DFT results

| compound | system | functional | remark | direct multiphonon capture cross-section at 300 K (electron capture at charge 0) [cm²] |
|---|---|---|---|---|
| hafnon (HfSiO$_4$) | H at an interstitial site, total magnetic moment 1 μB for q = 0 and 0 μB for q = -1 | DD-r2SCAN + one-dimensional multiphonon theory with HSE06 coupling | one charge is never the lowest (negative U); one vibration describes it poorly; from an extrapolated curve; such values missed their lab check badly, and real capture can be far faster | 4.8e-17 |